Crystal	System	Theory	Remark	Result
single Ru-for-Sc substitution 2.6 Å under the mixed Al–Sc termination of Al3Sc(111)	-	r2SCAN+rVV10 on rescaled rev-vdW-DF2 geometries	the same calculation in rev-vdW-DF2 missed its lab check on pure metals	substitution energy (Ru taken from solid Ru, Sc returned to solid Sc) 0.88 eV; segregation energy (from the like site 4.9 Å deep, negative if this site is favored) -0.77 eV
silicon-I	(Au_Si + B_Si) complex, charge +1, spin 1/2, about C3v symmetry, nucleus: Si with 3 Si at 2.35 to 2.37 Å and 1 Au at 2.51 Å, 4.09 Å from the atom with the most spin, mean of 3 alike	DD-PBE0 on HSE06 geometries	sensitive to the k-mesh	net spin on the atom (in its Voronoi cell) 0.039 electrons
gas-phase reaction Mo(OtBu)5 → Mo(OH)(OtBu)4 + Me2C=CH2	-	ωB97M(2)//PBE0-D3(BJ)	not checked against measurements	reaction enthalpy at 298 K 57.8 kJ/mol
gas-phase reaction Ta(OEt)5 + HF → TaF(OEt)4 + EtOH	-	r2SCAN-D4//PBE0-D3(BJ)	not checked against measurements	reaction enthalpy at 298 K -46.6 kJ/mol
gas-phase reaction Ti(iBu)4 → Ti(iBu)3 + iBu	-	a collision-limit estimate on PBE0-D3(BJ)	not checked against measurements	log10 of an upper bound on the high-pressure rate constant in s⁻¹ (200 °C) -5.9; log10 of an upper bound on the high-pressure rate constant in s⁻¹ (300 °C) -1.2; log10 of an upper bound on the high-pressure rate constant in s⁻¹ (400 °C) 2.1
N2H4 on a Ge(100)-(2×1) slab whose dimer atoms each carry one H	0.78 intact molecules per nm²	ωB97M-V//r2SCAN+rVV10	not checked against measurements	adsorption energy (negative if bound) -0.35 eV
bilayer of WSSe (S-W-Se from the bottom) on MoSSe (Se-Mo-S from the bottom) with its upper layer shifted 5/6 of the cell's long diagonal from AbA AcA stacking	sites lettered from the bottom, anions in capitals, strained to a common lattice, AbA BaB is at 1/3	r2SCAN+rVV10	not checked against measurements	energy relative to AbA BaB stacking 46.91 meV per unit cell; interlayer spacing between the facing atomic planes 3.447 Å; electrostatic potential step (vacuum above minus below) -1.2 mV
octafluorocyclobutane adsorbed on bare MgO(100)	0.71 intact molecules per nm²	HSE06-D3//r2SCAN+rVV10	not checked against measurements	adsorption energy (negative if bound) -0.50 eV
amorphous SiO2 with 4.1 OH per nm²	reaction O-H* + SiHCl3 → O-SiHCl2* + HCl (first ligand exchange), 1.45 nm² cell	transition-state theory on r2SCAN+rVV10	this method missed its lab check on barriers; one patch of a glass that a learned potential made	log10 of the rate constant of crossing the barrier in s⁻¹ (from the adsorbed state, 300 °C) 3.5; log10 of the rate constant of crossing the barrier in s⁻¹ (from the adsorbed state, 400 °C) 4.7
Al-terminated D513 Cu2Al3(0001) with a flat, clean surface	cut leaving the top layer 0.95 Å over a (Cu) layer, smallest surface repeat unit	PBEsol + Boltzmann transport	the same calculation in r2SCAN missed its lab check on pure metals	diffuseness 1 - p of electron scattering (share of drift momentum lost, 0 if specular) 0.518; added resistivity times thickness per surface of a thick film 13.97 μΩ cm nm; diffuseness 1 - p of electron scattering (share of drift momentum lost, 0 if specular) (before relaxation) 0.516; added resistivity times thickness per surface of a thick film (if it were fully diffuse) 26.99 μΩ cm nm
adsorbed C2H4 on the (211) surface of iridium	1.09 nm² of surface per periodic cell	r2SCAN+rVV10//rev-vdW-DF2	a forced packing, past saturation	mean adsorption energy per adsorbate (negative if bound) (7.3 per nm²) -1.25 eV; mean adsorption energy per adsorbate (negative if bound) (8.2 per nm²) -0.78 eV
gas-phase reaction GaCp → Ga + Cp	-	ωB97M(2)//PBE0-D3(BJ)	not checked against measurements	bond dissociation enthalpy at 298 K 364.5 kJ/mol